1. beta-Ga₂O₃ [C2/m], Zr-for-Ga substitution next to an O self-interstitial, charge 0, spin 1/2, on the Ga site with 6 O at a mean 2.00 Å, about C1 symmetry, nucleus: O with 2 Ga at 1.86 to 1.92 Å, 1 O at 2.05 Å and 1 Zr at 2.06 Å, 2.05 Å from the atom with the most spin: HSE06 (remark: this charge is never the stable one) isotropic hyperfine interaction with the oxygen-17 nucleus -51.4 MHz, ¹⁷O anisotropic HFCC A_aniso (A∥ = A_iso + 2A_aniso) -46.3 MHz, eQV_zz/h at the ¹⁷O nucleus -2.48 MHz, asymmetry parameter η 0.39, atomic spin population (Voronoi partitioning) 0.256 electrons, local s-channel spin population (PAW-sphere projection) 0.008 electrons
2. HfSiO4 [I41/amd], Y on Hf's site next to interstitial H, charge +1, spin 1/2, about C1 symmetry, nucleus: O with 1 Si at 1.60 Å and 2 Hf at 2.12 to 2.26 Å, 2.63 Å from the atom with the most spin: r²SCAN on HSE06 geometries (remark: in a test radical the isotropic part was over 25% off the all-electron value) isotropic hyperfine interaction with the oxygen-17 nucleus -4.77 MHz, ¹⁷O anisotropic HFCC A_aniso (A∥ = A_iso + 2A_aniso) -9.12 MHz
3. θ-Al₂O₃ [C2/m], N-for-O substitution next to an Al vacancy defect, charge -1, spin 1/2, on the Al site with 4 O at a mean 1.77 Å and the O site with 3 Al at a mean 1.79 Å, about C1 symmetry, nucleus: O with 4 Al at 1.90 to 1.95 Å, 2.59 Å from the atom with the most spin: DD-PBE0 on HSE06 geometries (remark: this charge is never the stable one) isotropic hyperfine interaction with the oxygen-17 nucleus -9.14 MHz, ¹⁷O anisotropic HFCC A_aniso (A∥ = A_iso + 2A_aniso) -3.22 MHz, eQV_zz/h at the ¹⁷O nucleus 2.76 MHz, atomic spin population (Voronoi partitioning) 0.017 electrons
4. HfZrO4 [Pc], Rh on Hf's site, polar orthorhombic phase, Hf and Zr in alternate (001) planes, charge 0, spin 1/2, about C1 symmetry, nucleus: O with 1 Rh at 2.07 Å, 2 Zr at 2.13 to 2.25 Å and 1 Hf at 2.35 Å, 2.07 Å from the atom with the most spin: PBEsol on HSE06 geometries isotropic hyperfine interaction with the oxygen-17 nucleus -18.9 MHz, ¹⁷O anisotropic HFCC A_aniso (A∥ = A_iso + 2A_aniso) -15.1 MHz, eQV_zz/h at the ¹⁷O nucleus -4.36 MHz, atomic spin population (Voronoi partitioning) 0.095 electrons
5. monoclinic HfO2 [P21/c], Mg on Hf's site next to S on O's site, charge +1, spin 1/2, on the O site with 3 Hf at a mean 2.08 Å, about C1 symmetry, nucleus: O with 3 Hf at 2.07 to 2.13 Å and 1 S at 2.36 Å, 2.36 Å from the atom with the most spin: r²SCAN on HSE06 geometries (remark: this charge is never the stable one; in a test radical the isotropic part was over 25% off the all-electron value) isotropic hyperfine interaction with the oxygen-17 nucleus -17.5 MHz, ¹⁷O anisotropic HFCC A_aniso (A∥ = A_iso + 2A_aniso) -10.4 MHz
6. α-quartz SiO₂, Ga-for-Si substitution next to the Cu interstitial, charge +1, spin 1/2, about C1 symmetry, nucleus: O with 1 Si at 1.64 Å, 1 Cu at 1.85 Å and 1 Ga at 1.91 Å, 1.85 Å from the atom with the most spin: HSE06 isotropic hyperfine interaction with the oxygen-17 nucleus -33.2 MHz, ¹⁷O anisotropic HFCC A_aniso (A∥ = A_iso + 2A_aniso) -13.8 MHz, eQV_zz/h at the ¹⁷O nucleus 5.04 MHz, asymmetry parameter η 0.30, atomic spin population (Voronoi partitioning) 0.074 electrons, local s-channel spin population (PAW-sphere projection) 0.004 electrons
7. InGaZnO₄ [P2/m], Hf-for-In substitution next to Zn on the Ga site, Ga and Zn ordered in rows, charge +1, spin 1/2, on the In site with 6 O at a mean 2.19 Å, about Cs symmetry, nucleus: O with 1 Ga at 1.94 Å and 2 Zn at 2.05 Å, with the most spin: HSE06 isotropic hyperfine interaction with the oxygen-17 nucleus -55.3 MHz, ¹⁷O anisotropic HFCC A_aniso (A∥ = A_iso + 2A_aniso) -125 MHz, eQV_zz/h at the ¹⁷O nucleus -12.7 MHz, asymmetry parameter η 0.19, atomic spin population (Voronoi partitioning) 0.823 electrons, local s-channel spin population (PAW-sphere projection) 0.013 electrons
8. Si2N2O [Cmc21], vanadium (V, which isn't a vacancy) on Si's site, charge -1, spin 1, about C1 symmetry, nucleus: O with 1 Si at 1.59 Å and 1 V at 1.81 Å, 1.81 Å from the atom with the most spin: PBEsol on HSE06 geometries isotropic hyperfine interaction with the oxygen-17 nucleus 4.89 MHz, ¹⁷O anisotropic HFCC A_aniso (A∥ = A_iso + 2A_aniso) -0.85 MHz, eQV_zz/h at the ¹⁷O nucleus -2.32 MHz, atomic spin population (Voronoi partitioning) 0.024 electrons
9. α-quartz GeO2 [P3121], Hf on Ge's site next to interstitial H, charge 0, spin 1/2, about C1 symmetry, nucleus: O with 2 Ge at 1.73 to 1.76 Å, 1.76 Å from the atom with the most spin: DD-PBE0 on HSE06 geometries (remark: this charge is never the stable one) isotropic hyperfine interaction with the oxygen-17 nucleus -31.0 MHz, ¹⁷O anisotropic HFCC A_aniso (A∥ = A_iso + 2A_aniso) -9.05 MHz, eQV_zz/h at the ¹⁷O nucleus -7.54 MHz, atomic spin population (Voronoi partitioning) 0.051 electrons
10. monoclinic ZrO₂, W-for-Zr substitution, charge 0, spin 1, about C1 symmetry, nucleus: O with 1 W at 2.15 Å and 3 Zr at 2.16 to 2.27 Å, 2.15 Å from the atom with the most spin: PBEsol on HSE06 geometries isotropic hyperfine interaction with the oxygen-17 nucleus 1.36 MHz, ¹⁷O anisotropic HFCC A_aniso (A∥ = A_iso + 2A_aniso) 2.03 MHz, eQV_zz/h at the ¹⁷O nucleus -1.93 MHz, atomic spin population (Voronoi partitioning) 0.066 electrons
11. rock-salt MgO, N-for-O substitution next to a Na-for-Mg substitution, charge +3, spin 1/2, about C1 symmetry, nucleus: O with 6 Mg at 1.89 to 2.22 Å, 2.98 Å from the atom with the most spin: HSE06 isotropic hyperfine interaction with the oxygen-17 nucleus -0.76 MHz, ¹⁷O anisotropic HFCC A_aniso (A∥ = A_iso + 2A_aniso) -1.35 MHz, eQV_zz/h at the ¹⁷O nucleus 0.42 MHz, asymmetry parameter η 0.58, atomic spin population (Voronoi partitioning) 0.006 electrons, spin-up minus spin-down p occupation in the atom's PAW sphere 0.005 electrons
12. tetragonal rutile SnO₂, Tc-for-Sn substitution, charge +2, spin 1/2, about D2h symmetry, nucleus: O with 1 Tc at 1.93 Å and 2 Sn at 2.14 to 2.17 Å, 1.93 Å from the atom with the most spin, mean of 4 alike: r²SCAN on HSE06 geometries (remark: in a test radical the isotropic part was over 25% off the all-electron value) isotropic hyperfine interaction with the oxygen-17 nucleus -3.75 MHz, ¹⁷O anisotropic HFCC A_aniso (A∥ = A_iso + 2A_aniso) -6.26 MHz
13. hexagonal La2O3 [P-3m1], N on O's site next to N on O's site, charge +1, spin 1/2, on the O site with 6 La at a mean 2.73 Å and the O site with 4 La at a mean 2.39 Å, about Cs symmetry, nucleus: O with 4 La at 2.36 to 2.46 Å, 4.8 Å from the atom with the most spin: r²SCAN on HSE06 geometries (remark: this charge is never the stable one; in a test radical the isotropic part was over 25% off the all-electron value) isotropic hyperfine interaction with the oxygen-17 nucleus -3.39 MHz, ¹⁷O anisotropic HFCC A_aniso (A∥ = A_iso + 2A_aniso) -0.89 MHz
14. cubic Y2O3 [Ia-3], Al on Y's site next to Zr on Y's site, charge 0, spin 1/2, on the Y site with 6 O at a mean 2.28 Å and the Y site with 6 O at a mean 2.28 Å, about C1 symmetry, nucleus: O with 4 Y at 2.23 to 2.29 Å, 2.27 Å from the atom with the most spin: r²SCAN on HSE06 geometries (remark: in a test radical the isotropic part was over 25% off the all-electron value) isotropic hyperfine interaction with the oxygen-17 nucleus -16.9 MHz, ¹⁷O anisotropic HFCC A_aniso (A∥ = A_iso + 2A_aniso) -3.89 MHz
15. zircon (ZrSiO₄), F-for-O substitution next to a P-for-Si substitution, charge -1, spin 1/2, about C1 symmetry, nucleus: O with 1 P at 1.65 Å and 2 Zr at 2.18 to 2.24 Å, 4.21 Å from the atom with the most spin: DD-PBE0 on HSE06 geometries (remark: this charge is never the stable one) isotropic hyperfine interaction with the oxygen-17 nucleus -22.3 MHz, ¹⁷O anisotropic HFCC A_aniso (A∥ = A_iso + 2A_aniso) -1.96 MHz, eQV_zz/h at the ¹⁷O nucleus -4.87 MHz, atomic spin population (Voronoi partitioning) 0.014 electrons